- orthorhombic Ni₃Pd₃Ga₂ (space group Pmmm, #47): r2SCAN net magnetic moment μ 0.22 μB/atom